In experiments on NbO (Pm-3m), the density is 7.3 g/cm³ (cubic, theoretical density) and the cohesive energy is 7.3 eV per atom (heat of atomization of crystalline solid). DFT-r2SCAN gives cubic niobium monoxide [Pm-3m] a ρ of 7.23 g cm⁻³, an E<sub>coh</sub> per atom of 6.83 eV atom⁻¹ and a density of states at the Fermi level of 0.347 per eV per atom.

In experiments on Ho7FeI12 (R-3), the density is 6.323 g/cm³ (single crystal, 293 K, X-ray density, single-crystal X-ray diffraction). r2SCAN+rVV10 gives rhombohedral Ho<sub>7</sub>FeI<sub>12</sub> (holmium iron iodide) [R-3] a ρ of 6.37 g cm⁻³ and an E<sub>hull</sub> (compound itself excluded from the hull) of -7 meV/atom.